A surface N atom (bonded to 2 H and Si, and to In of the adsorbate; donating 2 H bonds to N; 0.1 Å above the adsorbate-free surface's top heavy atom) beside intact adsorbed InMe3 on β-Si₃N₄ (101̄0) with surface densities of 4.5 nm⁻² for NH₂ and 4.5 nm⁻² for NH (coverage 0.76 per nm²) was studied in r2SCAN ΔSCF on r2SCAN+rVV10 geometries (remark: its lab check passed, but had no case like this), where its core-level N 1s binding energy (from the vacuum level of the adsorbate-free surface, calibrated to one measured line) equals 402.42 eV, its core-level N 1s binding-energy shift (relative to the substrate's own line) equals 1.08 eV, its initial-state part of the N 1s shift (relative to the substrate's own line) equals 0.60 eV and its final-state (screening) part of the N 1s shift (relative to the substrate's own line) equals 0.48 eV.
Within r2SCAN ΔSCF on r2SCAN+rVV10 geometries, an N atom (in C6H18HfN3; bonded to 2 C and Hf; one of 3 alike) of the adsorbed product of the step S-H* + Hf(NMe2)4 → S-Hf(NMe2)3* + HNMe2 on SH/H-terminated Ge(100)-(2×1) (one of each per dimer, all SH on the same side of the dimer row) (coverage 0.78 per nm²) (remark: its lab check passed, but had no case like this; the product may have lower forms) is found to have a core-level N 1s binding energy (from the vacuum level of the adsorbate-free surface, calibrated to one measured line) of 402.91 eV.
A surface N atom (bonded to 3 Al, and to Zr of the adsorbate; 0.1 Å above the adsorbate-free surface's top heavy atom) beside reacted ZrCp(NMe2)3 (split into C9H17N2Zr (on Al and N) and C2H6N (on Al)) on bare AlN (101̄0) substrate (coverage 0.59 per nm²) was studied in r2SCAN ΔSCF on r2SCAN+rVV10 geometries (remark: its lab check passed, but had no case like this; other products may be lower), where its core-level N 1s binding energy (from the vacuum level of the adsorbate-free surface, calibrated to one measured line) equals 401.52 eV, its core-level N 1s binding-energy shift (relative to the substrate's own line) equals 0.41 eV, its initial-state part of the N 1s shift (relative to the substrate's own line) equals 0.69 eV and its final-state (screening) part of the N 1s shift (relative to the substrate's own line) equals -0.28 eV.
An N atom (in C6H18N3Zr; bonded to 2 C and Zr; one of 3 alike) of the adsorbed product of the step O-H* + Zr(NMe2)4 → O-Zr(NMe2)3* + HNMe2 on amorphous HfO2 with 6.7 OH per nm² (coverage 0.84 per nm²) was studied in PBEsol ΔSCF on r2SCAN+rVV10 geometries (remark: its lab check passed, but had no case like this; one small patch, and a learned potential made the glass; the product may have lower forms), where its core-level N 1s binding energy (from the vacuum level of the adsorbate-free surface, calibrated to one measured line) equals 401.98 eV.
Within r2SCAN ΔSCF on r2SCAN+rVV10 geometries, an N atom (in NH2; bonded to 2 H, and to C of the surface; accepting an H bond from O, donating an H bond to O) of reacted NH3 (split into CH5N (with CH3 from the slab, with no bond to the surface) and H (on O)) on (101)-oriented α-cristobalite SiO₂ with 4.9 × 10¹⁴ surface OCH₃ groups/cm² (coverage 0.61 per nm²) (remark: its lab check passed, but had no case like this; other products may be lower) is found to have a core-level N 1s binding energy (from the vacuum level of the adsorbate-free surface, calibrated to one measured line) of 404.41 eV.
An N atom (bonded to H, N and C; donating an H bond to O) of intact adsorbed benzotriazole on bare anatase TiO2(101) (coverage 0.86 per nm²) was studied in r2SCAN ΔSCF on r2SCAN+rVV10 geometries (remark: its lab check passed, but had no case like this), where its core-level N 1s binding energy (from the vacuum level of the adsorbate-free surface, calibrated to one measured line) equals 406.25 eV.